C2GeN2S2 (P-1, no. 2) / rVV10 (remark: doubtful) / hole effective mass (harmonic mean over directions) 1.356 m0
Hf3PtSe8 (P-3m1, no. 164), under biaxial strain of -1.6% in the (0001) plane / r2SCAN+D3(BJ) / (0001) out-of-plane strain 0.991 %
BiNiY (P63/mmc, no. 194) / PBEsol (remark: doubtful: the k-mesh, or the interpolation on it, may be too coarse) / density of states within about 0.2 eV of the Fermi energy 0.420 states/eV per atom
ScZnGaSi (Pmmm) / PBEsol / computed electronic band gap 0.00 eV
SrAsH (P21/m), -0.8% biaxial strain in the (010) plane / PET-OMAD-S (machine-learned potential) / lowest q = 0 optical phonon frequency ν_opt (minus sign if imaginary) 57.77 cm^-1
AlLaZn3 (I4mm, no. 107) / r2SCAN+SOC / E_f -0.42 eV atom⁻¹
RuPt (P4/nmm) / HSE12 (remark: without LO-TO splitting) / ω_max(Γ) 255 cm^-1
ordered Ba0.5Sr1.5CdSb2 (Cm, no. 8) / SCAN (remark: doubtful: it includes the strain energy of another functional's geometry) / ΔE_mix vs. Cmc21 Ba2CdSb2 and Cmc21 Sr2CdSb2 16.14 meV atom⁻¹